HSE06 predicts that B on Ga's site next to a vacancy of As in zinc-blende GaAs [F-43m] (charge 0, spin 1/2, about Cs symmetry, nucleus: As with 4 Ga at 2.45 to 2.46 Å, 5.87 Å from the atom with the most spin) (remark: this charge is never the stable one; the isotropic part lacks core polarization; in a test radical the isotropic part was over 25% off the all-electron value) has a Fermi contact hyperfine constant of ⁷⁵As of 73.9 MHz and a ⁷⁵As dipolar hyperfine coupling A_dip (A∥ = A_iso + 2A_dip) of 6.30 MHz.